Computed values

- hydroxylated monoclinic ZrO₂ (1̄11) surface with a bridging OH density of 4.5 nm⁻², reaction HfCl4 → HfCl3* + Cl*, 1.33 nm² cell, gas at 10 Pa: transition-state theory on HSE06-D3(BJ)//r2SCAN+rVV10 (remark: r2SCAN+rVV10 missed its lab check on sticking probabilities; an unconfirmed saddle; includes a rearrangement of the surface; the saddle may be that of another motion; with estimated vibrations) decadic logarithm of the rate coefficient in s⁻¹ for reaction out of the adsorbed state at 250 °C -0.3
- amorphous WO3 with 4.1 OH per nm² (a model of tungsten's native oxide), reaction [C2H5O]* + MoO2Cl2 → Cl* + [C2H5O]MoO2Cl at a full inhibitor layer of ethanol (bound by EtOH + OH* → C2H5O* + H2O; 3.4 per nm²), less one molecule per cell,, 1.46 nm² cell, gas at 10 Pa: transition-state theory on HSE06-D3(BJ)//r2SCAN+rVV10 (remark: not checked against measurements; from a constrained structure, not a true saddle; one patch of a glass that a learned potential made; the true top may be higher; with estimated vibrations) decadic logarithm of the rate coefficient in s⁻¹ for reaction out of the adsorbed state at 400 °C 4.7
- OH-terminated amorphous HfO₂ (6.7 OH nm⁻²), reaction Ru(tmm)(CO)3 → Ru(tmm)(CO)2* + CO (Ru(tmm)(CO)3 = tricarbonyl(trimethylenemethane)ruthenium) at a full inhibitor layer of trimethoxy(propyl)silane (bound by Si(nPr)(OMe)3 + H* → SiC5H13O2* + CH4O; 2.5 per nm²), less one molecule per cell,, 1.19 nm² cell, gas at 10 Pa: transition-state theory on ωB97M-V//r2SCAN+rVV10 (remark: not checked against measurements; one patch of a glass that a learned potential made; with estimated vibrations) decadic logarithm of the rate coefficient in s⁻¹ for reaction out of the adsorbed state at 250 °C -3.1
- OH-terminated amorphous Al₂O₃ (7.2 OH nm⁻²), reaction O-H* + MoO2Cl2 → O-MoO2Cl* + HCl at a full inhibitor layer of 1-octanethiol (bound by OctSH + OH* → C8H17S* + H2O; 4.5 per nm²), less one molecule per cell,, 1.11 nm² cell, gas at 10 Pa: transition-state theory on rev-vdW-DF2//r2SCAN+rVV10 (remark: not checked against measurements; one patch of a glass that a learned potential made; the slab has a lower form; with estimated vibrations) decadic logarithm of the rate coefficient in s⁻¹ for reaction out of the adsorbed state at 400 °C 6.8
- a-Si₃N₄ surface bearing 4.3 NH₂ groups and 4.3 NH groups per nm², reaction Ru(PhEt)(Et-chd) → Ru(PhEt)* + Et-chd (Ru(PhEt)(Et-chd) = (1-ethyl-1,4-cyclohexadiene)(ethylbenzene)ruthenium) at a full inhibitor layer of acetic acid (bound by AcOH + NH2* → C2H3O2* + NH3; 4.3 per nm²), 1.16 nm² cell, gas at 10 Pa: transition-state theory on rev-vdW-DF2//r2SCAN+rVV10 (remark: not checked against measurements; crowded by its periodic images; from a constrained structure, not a true saddle; its edge-sharing tetrahedra may be unusually reactive; one patch of a glass that a learned potential made; the products lie above the transition state; the slab has a lower form; with estimated vibrations) decadic logarithm of the rate coefficient in s⁻¹ for reaction out of the adsorbed state at 250 °C -11.7
- clean tungsten (110) surface, reaction [C2H3O2]* + HfCp(OMe)3 → OMe* + [C2H3O2]Hf(C5H5)(OMe)2* (HfCp(OMe)3 = (cyclopentadienyl)trimethoxohafnium) at a full inhibitor layer of acetic acid (bound by AcOH → C2H3O2* + ½ H2; 7.4 per nm²), 1.48 nm² cell, gas at 10 Pa: transition-state theory on rev-vdW-DF2//r2SCAN+rVV10 (remark: not checked against measurements; from a constrained structure, not a true saddle; with estimated vibrations) decadic logarithm of the rate coefficient in s⁻¹ for reaction out of the adsorbed state at 250 °C -43.5
- OH-terminated amorphous SiO₂ (4.1 OH nm⁻²), reaction [C2H3O2]* + HfCpCl3 → Cl* + [C2H3O2]Hf(C5H5)Cl2 (HfCpCl3 = trichloro(cyclopentadienyl)hafnium) at a full inhibitor layer of acetic acid (bound by AcOH + OH* → C2H3O2* + H2O; 3.4 per nm²), less one molecule per cell,, 1.45 nm² cell, gas at 10 Pa: transition-state theory on ωB97M-V//r2SCAN+rVV10 (remark: not checked against measurements; an unconfirmed saddle; one patch of a glass that a learned potential made; the slab has a lower form; with estimated vibrations) decadic logarithm of the rate coefficient in s⁻¹ for reaction out of the adsorbed state at 250 °C 3.5
- Si0.5Ge0.5(100)-(2×1), with one H on each dimer atom, reaction Si-H* + SiH3Me → Si-SiH2Me* + H2 (SiH3Me = methylsilane), 1.22 nm² cell, gas at 10 Pa: transition-state theory on optB88-vdW//r2SCAN+rVV10 (remark: r2SCAN+rVV10 missed its lab check on sticking probabilities; one random arrangement of the alloy; other bonds change too; with estimated vibrations) decadic logarithm of the rate coefficient in s⁻¹ for reaction out of the adsorbed state at 250 °C -7.9
- native copper oxide modeled as Cu₂O(100) with 5.6 bridging OH nm⁻², reaction [C5H7O2]* + Ru(EtCp)2 → EtCp* + [C5H7O2]Ru(EtCp)* (Ru(EtCp)2 = bis(ethylcyclopentadienyl)ruthenium) at a full inhibitor layer of acetylacetone (enol) (bound by Hacac + OH* → C5H7O2* + H2O; 2.8 per nm²), 1.43 nm² cell, gas at 10 Pa: transition-state theory on rev-vdW-DF2//r2SCAN+rVV10 (remark: not checked against measurements; from a constrained structure, not a true saddle; the constraint may raise the top; with estimated vibrations) decadic logarithm of the rate coefficient in s⁻¹ for reaction out of the adsorbed state at 250 °C -18.2
- clean ruthenium (0001) surface, reaction [S]* + Hf(NMe2)4 → NMe2* + [S]Hf(NMe2)3* (Hf(NMe2)4 = tetrakis(dimethylamido)hafnium) at a full inhibitor layer of benzenethiol (bound by PhSH → C6H5* + S* + ½ H2; 1.9 per nm²), 1.57 nm² cell, gas at 10 Pa: transition-state theory on optB88-vdW//r2SCAN+rVV10 (remark: not checked against measurements; from a constrained structure, not a true saddle; with estimated vibrations) decadic logarithm of the rate coefficient in s⁻¹ for reaction out of the adsorbed state at 250 °C -3.6
- bare C54-phase TiSi₂(001), reaction MoO2Cl2 → MoO2Cl2* (between the inhibitors) at a full inhibitor layer of pyridine (bound by pyridine → C5H4N* + H*; 3.8 per nm²), 1.57 nm² cell, gas at 10 Pa: transition-state theory on rev-vdW-DF2//r2SCAN+rVV10 (remark: not checked against measurements; a lower path may exist; from a constrained structure, not a true saddle; the adsorbed precursor is ionized, so this holds only at about one per cell; the slab has a lower form; the top may be a constrained point on the way into the layer; with estimated vibrations) decadic logarithm of the rate coefficient in s⁻¹ for reaction out of the adsorbed state at 400 °C 10.0
- amorphous Si2N2O with 1.7 NH2, 3.4 OH and 3.4 NH per nm², reaction N-H* + Si3H8 → N-SiH(SiH3)2* + H2, 1.18 nm² cell, gas at 10 Pa: transition-state theory on rev-vdW-DF2//r2SCAN+rVV10 (remark: this method missed its lab check on sticking probabilities; its edge-sharing tetrahedra may be unusually reactive; one patch of a glass that a learned potential made; the slab has a lower form; with estimated vibrations) decadic logarithm of the rate coefficient in s⁻¹ for reaction out of the adsorbed state at 250 °C -3.1
- OH-terminated amorphous Ta₂O₅ (4.7 OH nm⁻²), reaction O-H* + MoO2Cl2 → O-MoOCl2(OH)* at a full inhibitor layer of bis(dimethylamino)dimethylsilane (bound by SiMe2(NMe2)2 + H* → SiC4H12N* + C2H7N; 3.1 per nm²), less one molecule per cell,, 1.27 nm² cell, gas at 10 Pa: transition-state theory on optB88-vdW//r2SCAN+rVV10 (remark: not checked against measurements; one patch of a glass that a learned potential made; other bonds change too; the slab has a lower form; with estimated vibrations) decadic logarithm of the rate coefficient in s⁻¹ for reaction out of the adsorbed state at 400 °C 7.4
- Si(100)-(2×1) with H-Si-Si-H surface dimers (one H per dimer atom), reaction Si-H* + MoCp2H2 → Si-MoH(C5H5)2* + H2 (MoCp2H2 = bis(cyclopentadienyl)dihydridomolybdenum), 1.18 nm² cell, gas at 10 Pa: transition-state theory on optB88-vdW//r2SCAN+rVV10 (remark: r2SCAN+rVV10 missed its lab check on sticking probabilities; with estimated vibrations) decadic logarithm of the rate coefficient in s⁻¹ for reaction out of the adsorbed state at 250 °C -3.9
- clean molybdenum (110) surface, reaction Ru(tmm)(CO)3 → C7H5O3Ru* + H* (by C-H scission; Ru(tmm)(CO)3 = tricarbonyl(trimethylenemethane)ruthenium) at a full inhibitor layer of acetylacetone (enol) (bound by Hacac → C5H7O2* + ½ H2; 3.3 per nm²), 1.54 nm² cell, gas at 10 Pa: transition-state theory on rev-vdW-DF2//r2SCAN+rVV10 (remark: not checked against measurements; with estimated vibrations) decadic logarithm of the rate coefficient in s⁻¹ for reaction out of the adsorbed state at 250 °C -16.6
- bare TiN(100) slab, reaction Et2S → C4H9S* + H* (by C-H scission, on the surface's metal atoms; Et2S = diethyl sulfide), 1.16 nm² cell, gas at 10 Pa: transition-state theory on optB88-vdW//r2SCAN+rVV10 (remark: r2SCAN+rVV10 missed its lab check on sticking probabilities; with estimated vibrations) decadic logarithm of the rate coefficient in s⁻¹ for reaction out of the adsorbed state at 250 °C -0.6